Calculated properties

r2SCAN+rVV10 predicts that α-Al2O3(1-102) (initially bare) at a coverage of 4.1 HBr/nm² (lateral cell area of 1.22 nm²) (remark: from a provisional projection) has an ICOHP_avg,before of retained Al–O back bonds for surface Al that ends up bonded to 1 added Br of -5.00 eV and a ⟨ICOHP⟩ of intact Al–O backbonds, after modification, surface Al with 1 added Br of -4.20 eV.
LAK ΔSCF on r2SCAN geometries gives an Al atom (bonded to 5 O at 1.90 to 1.97 Å and 1 F at 1.91 Å; bonded to the added F; 4.0 Å into the amorphous Al2O3 from the electrode's outer plane) at F on O's site (2.1 Å into the amorphous Al2O3 from the electrode's outer plane) in a stack of amorphous Al2O3 between TaN(001) electrodes with 4.8 more O per nm² (remark: atoms' shifts narrowly missed their lab check; one small model of the interface; the stack has a lower, rebuilt form; the shift's zero is unsure by a few tenths of an eV; the frozen core made Al's shifts 12% off in test molecules) an Al 2p XPS chemical shift from the mean binding energy 3–5.5 Å from the metal electrode in defect-free amorphous Al2O3 of 0.78 eV.
HISS predicts that interstitial F in amorphous Ga-Zn oxide (Ga:Zn = 1:2) (mean over sites) (remark: a learned potential made the glass; not checked against measurements; a lower hop is often missed; one hop doesn't show how mobile it is) has a minimum single-hop activation energy for F migration, q = -1 of 0.95 eV.
r2SCAN+rVV10 predicts that a lone Ta ad-atom on W(100) (remark: the slab's magnetism may be an artefact) has a d(ad–W), shortest, most stable site of 2.61 angstrom, a height h at the preferred adsorption site, above the top atom of the clean surface of 1.48 angstrom, a net atomic charge from Bader analysis at the most stable site of 0.11 e and a magnitude of the adatom's Hirshfeld magnetic moment (spin only) at the lowest-energy site of 0.01 μ_B.
DD-PBE0 on HSE06 geometries gives S_Si–Bi_Si in diamond cubic elemental silicon [#227] (charge 0, spin 1/2, about Cs symmetry, nucleus: Si with 4 Si at 2.36 to 2.37 Å, 5.85 Å from the atom with the most spin, mean of 2 alike) (remark: probably depends on the cell's size; the isotropic part lacks core polarization) a Si-29 contact hyperfine constant of -21.1 MHz and an anisotropic ²⁹Si hyperfine constant b (A∥ = a + 2b) of -0.53 MHz.
DFT-r2SCAN predicts that an O atom (neighbours Zn at 1.87 Å (which has 4 O), In at 2.04 Å (5 O), In at 2.16 Å (6 O); 2.88 Å from the defect) at an O vacancy holding one H (charge -1; as H on metal; the missing O was bonded to 3 In and 1 Ga; nearest metals In at 2.2 Å, In at 2.6 Å, Ga at 2.7 Å, In at 2.8 Å and In at 3.3 Å) in amorphous mixed oxide of indium, gallium and zinc in the atomic proportions 5:1:6 (remark: not checked against measurements; a learned potential made the glass; it may ionize in a larger cell; metals trap two of the electrons, and in HSE06 such forms are almost never as stable as charge +1; without the cell's charged background, about 0.2 eV higher per unit of positive charge; with the core hole its sign may differ) has an initial-state contribution to the O 1s binding energy shift from the average over O atoms in the defect-free film of -1.15 eV and an initial-state chemical shift of the O 1s XPS binding energy from the same atom's defect-free value of -1.32 eV.
B3LYP-D4/C-PCM predicts that the intermediate in the aqueous cleavage of the Si-O bond of Si(OSiH3)(OH)2-OSiH3 (a cluster model of SiO2) by acid hydrolysis with H3O⁺ (no further explicit waters, etchant at 1 mol/L, associative path; at this point: adduct) has an internuclear distance of the scissile Si–O bond to the leaving group of 1.919 angstrom.
DFT (LDA) gives (La, N) co-substituted perovskite SrZrO3 (1 La on Sr sites and 1 N on O sites per 8 formula units) (lowest-energy configuration found, zero stress, space group Pm, pseudocubic axes a ≤ b ≤ c, single-domain response at 0 K and constant strain) (remark: the same calculation in r2SCAN+rVV10 missed its lab check; the cell is polar, so this may be a frozen ferroelectric's response) an avg. static dielectric constant κ of 35.2, a static dielectric constant along a of 34.3, a static ε_r along b of 33.6 and a zero-frequency relative permittivity for E ∥ c of 37.8.
DFT-r2SCAN predicts that a Si dangling bond (backed by three O) with added SH near the interface of SiO2 on Si0.75Ge0.25(110) strained to Si (z = 4.3 Å into amorphous SiO2, with z = 0 at interface 2) (remark: one site in one model; the site was built around H, so may be tight; a lower structure may be missing; not checked against measurements) has a passivation reaction energy (negative if exothermic) exchanging atoms with orthorhombic S8 and H2 molecules (Fermi level at mid-gap of Si0.75Ge0.25) of -2.30 eV and an energy of passivation by H2S with release of 1/2 H2 (exothermic if negative), Fermi level at mid-gap of Si0.75Ge0.25 of -2.02 eV.
LDA on r2SCAN+rVV10 geometries predicts that a zero-bias MIM junction of FE ZrO2(001) (Pca2_1) with Mo(110) on both sides (8 cation planes thick, bcc Mo strained to fit the film, abrupt single-domain model, polarization counted from cubic fluorite, with 1/2 O removed and 1/2 N added for each outermost cation at its top interface) (remark: not checked against measurements) has a change in mean electron barrier of both interfaces on polarization reversal (P_up − P_down) of -0.28 eV and an energy per unit area for upward polarization relative to downward of -0.19 J m-2.
PBE0-D3(BJ) on r2SCAN+rVV10 geometries predicts that the reaction La-O + NH3 → La-NH2 + H-O of one molecule with one La-O bond in La2Si2O7 in the amorphous state (single typical site, bond length 2.68 Å, first shell of target La: 7 O, of leaving O: 1 Si and 3 La, angles to the bond at O: 88°, 102°, 105°) (remark: barely checked against measurements; a learned potential made the glass; other bonds change too; probably about 0.2 eV too low, to judge by coupled cluster on molecules; the search is unsure in glasses with a metal; a higher saddle may lie on the way) has an activation energy relative to the molecule's lowest-energy state next to the bond of 0.89 eV.
r2SCAN on HSE06 geometries predicts that K_i–C_O in low quartz (silicon(IV) oxide) (charge +1, spin 1, about C1 symmetry, nucleus: K with 6 O at 2.43 to 2.85 Å and 1 C at 2.75 Å, part of the defect, 2.75 Å from the atom with the most spin) (remark: the isotropic part lacks core polarization) has a Fermi contact hyperfine coupling of ³⁹K of 6.81 MHz and a b for ³⁹K (A∥ = a + 2b) of 1.12 MHz.
r2SCAN with a full core hole gives an O atom (neighbours Ga at 1.88 Å (which has 5 O), Ga at 1.92 Å (5 O), Ga at 1.92 Å (5 O)) in amorphous In-Ga oxide (In:Ga = 1:5) (defect-free, quenched sample 7, 1 eV broadening, energy scale calibrated to ZnO's measured peak) (remark: such values missed their lab check; a learned potential made the glass) an O K-edge absorption threshold (taken at a cross-section of 0.25 Mb) of 533.14 eV, an O K-edge XAS intensity-weighted average energy (IWAE, 528–548 eV) of 539.05 eV, a position of the 1st of 3 absorption peaks at the O K edge of 535.2 eV, an O K-edge photoabsorption peak location (no. 2 of 3) of 537.6 eV and an O K-edge absorption peak energy (3rd of 3 peaks) of 544.0 eV.
HISS gives interstitial Ag near the interface of amorphous Al2O3 on amorphous InGaZn4O7 (0.1 Å into the amorphous InGaZn4O7 from interface 1, bonded to 4 O at charge +3, bonded to 4 O + 1 Zn at charge +1, Fermi level at the VBM of amorphous InGaZn4O7, against fcc Ag) (remark: one site in one model; not converged with the cell's size; its depth differs with its charge; a hybrid's energy for a metal is a doubtful reference; not checked against measurements) a formation energy for a defect charge of +3 of -3.23 eV and a formation energy for a defect charge of +2 of -2.36 eV.
ωB97M-V//ωB97X-D3(BJ) gives the gas-phase ion-pair formation e⁻ + HfI(NMe2)2 → HfI(NMe2)⁻ + NMe2⁺ (rearranged) + e⁻ (remark: not checked against measurements) a thermochemical threshold at 0 K of 8.88 eV.
binary-encounter-Bethe (BEB) theory on G0W0 levels//ωB97X-D3(BJ) gives gaseous ZrF(NMe2) (name: (dimethylamido)fluorozirconium) (remark: not checked against measurements; a ground state's spin is unsure) a 8 eV total electron ionisation (EI) cross-section of 0.658 Å², a 10 eV total electron ionisation (EI) cross-section of 1.63 Å², a 12 eV total electron ionisation (EI) cross-section of 2.62 Å², a 15 eV total electron ionisation (EI) cross-section of 4.18 Å², a 20 eV total electron ionisation (EI) cross-section of 7.29 Å² and a 30 eV total electron ionisation (EI) cross-section of 11.5 Å².